Simulation summary

cubic SrTiO3, Ir on the Ti site; DFT (r2SCAN); Bader charge on Ir for defect charge state q = +3: 2.41 e; Bader charge on Ir for defect charge state q = +2: 2.30 e; Bader charge on Ir for defect charge state q = +1: 2.08 e; Bader charge on Ir for defect charge state q = 0: 1.84 e; Bader charge on Ir for defect charge state q = -1: 1.58 e
tetragonal BaTiO3, Ir on the Ti site; DFT (r2SCAN) (remark: the perfect host is probably unstable at 0 K); Bader charge on Ir for defect charge state q = +3: 2.35 e; Bader charge on Ir for defect charge state q = +2: 2.23 e; Bader charge on Ir for defect charge state q = +1: 2.00 e; Bader charge on Ir for defect charge state q = 0: 1.76 e; Bader charge on Ir for defect charge state q = -1: 1.51 e